Calculated properties

orthorhombic ordered WSi0.5Ge0.5 (space group Pmmm, orthorhombic) | HSE06 | cell volume per atom: 15 A^3/atom
orthorhombic tungsten selenide WSe3 (space group Pbcm, orthorhombic) | PET-OMAD-S (machine-learned potential) | cell volume per atom: 39 A^3/atom
hexagonal intermetallic Au5Ag (space group P-62m, hexagonal) | SCAN+rVV10 | cell volume per atom: 17 A^3/atom
CdHgMg4S6 (space group P3m1) | r2SCAN | cell volume per atom: 24 A^3/atom
tetragonal WNbGeSi3 (space group P4/mmm, tetragonal) | PBEsol | cell volume per atom: 14 A^3/atom
cubic calcium lead fluoride Ca3PbF8 (space group Pm-3m, cubic), -0.8% biaxial strain parallel to (001) | PET-OMAD-S (machine-learned potential) | cell volume per atom: 14 A^3/atom
Ba6Se3TeS2 (space group C2/m), -1% biaxial strain in the (001) plane | PET-OMat-S (machine-learned potential) | cell volume per atom: 37 A^3/atom
Ca6PtAg (space group Amm2), +2.25% uniaxial strain along [010] | r²SCAN+SOC | cell volume per atom: 32 A^3/atom